{"compound": "Ga₆Se", "space_group": "#14", "method": "r²SCAN", "net magnetization [μ_B/atom]": 0.00}
{"compound": "HgGa₂S₂", "space_group": "#156", "method": "r2SCAN+rVV10", "net magnetization [μ_B/atom]": 0.00}
{"compound": "BaFeSn", "space_group": "Cmcm", "method": "r²SCAN", "remark": "the magnetic order is undecided", "net magnetization [μ_B/atom]": 0.92}
{"compound": "Y₄InN₅", "space_group": "#123", "method": "r²SCAN", "net magnetization [μ_B/atom]": 0.00}
{"compound": "Y₁₅Fe₄ScTa₄O₄₀", "space_group": "#6", "method": "r2SCAN+U", "net magnetization [μ_B/atom]": 0.00}
{"compound": "Sc₂Te₃", "space_group": "#162", "method": "r2SCAN+rVV10", "net magnetization [μ_B/atom]": 0.00}
{"compound": "Ti2GeSi", "space_group": "Pmc21", "method": "r²SCAN", "net magnetization [μ_B/atom]": 0.00}
{"compound": "CaTaCu₂As₃", "space_group": "#17", "method": "r²SCAN", "net magnetization [μ_B/atom]": 0.00}
{"compound": "NaGa₄SnSb₃", "space_group": "#215", "method": "r2SCAN+rVV10", "net magnetization [μ_B/atom]": 0.00}
{"compound": "BaFeTaO5", "space_group": "P-1", "method": "r2SCAN+U", "net magnetization [μ_B/atom]": 0.00}
{"compound": "TiSi₂N₄", "space_group": "#62", "method": "r2SCAN+rVV10", "net magnetization [μ_B/atom]": 0.00}
{"compound": "Pd₃C₂", "space_group": "#71", "method": "r²SCAN", "net magnetization [μ_B/atom]": 0.00}